First-principles data

r²SCAN+rVV10 predicts that Tl2Nb4O11 (space group C2) (species: H2O) has an exothermicity of the H<sub>2</sub>O uptake reaction of 0.71 eV per molecule and a gravimetric H<sub>2</sub>O uptake in the first step of 0.00 %.